DFT results

When Ca$_{2}$Cu in Pnma, no. 62 (DFT-r2SCAN optimised structure, b$_{0}$ < a$_{0}$ < c$_{0}$) is calculated with LAK (remark: without dispersion, so weakly bound layers or chains may lie too far apart), the product ρλ of resistivity and mean free path (constant mean free path, along a) is 20.9 ×10⁻¹⁶ Ω m², the product ρλ of resistivity and mean free path (constant mean free path, along b) is 16.4 ×10⁻¹⁶ Ω m², the product ρλ of resistivity and mean free path (constant mean free path, along c) is 19.7 ×10⁻¹⁶ Ω m² and the product ρλ of resistivity and mean free path (constant mean free path, from the conductivity's mean over directions) is 18.8 ×10⁻¹⁶ Ω m².

When IrF6 adsorbed on Al/Ir-terminated IrAl(110) is calculated with detailed balance with unit sticking on r²SCAN+rVV10//rev-vdW-DF2 (remark: the same calculation in rev-vdW-DF2 missed its lab check on binding energies; the surface itself rearranges; some starts fell apart, so it may be short-lived), the log10 of the desorption rate constant in s⁻¹ (200 °C) is -31.0, the log10 of the desorption rate constant in s⁻¹ (300 °C) is -22.7 and the log10 of the desorption rate constant in s⁻¹ (400 °C) is -16.9.